Formula & Space group & Theory & Result \\
\hline
Pd12Cu3Ag & P4/mmm & r²SCAN & imaginary part of the interband dielectric function at 3 eV 9.6; imaginary part of the interband dielectric function at 5 eV 5.3 \\
CuMg$_{5}$ & C2/m & r²SCAN & imaginary part of the interband dielectric function at 0.5 eV 83; imaginary part of the interband dielectric function at 0.75 eV 68; imaginary part of the interband dielectric function at 1 eV 64; imaginary part of the interband dielectric function at 1.25 eV 53; imaginary part of the interband dielectric function at 1.5 eV 30; imaginary part of the interband dielectric function at 2 eV 12 \\
Zn$_{3}$Co$_{4}$ & I4/mmm & r²SCAN & imaginary part of the interband dielectric function at 3 eV 12; imaginary part of the interband dielectric function at 5 eV 7.1 \\
Pt$_{2}$Y$_{5}$As & I4/mcm & r²SCAN & imaginary part of the interband dielectric function at 3 eV 9.7; imaginary part of the interband dielectric function at 5 eV 8.7 \\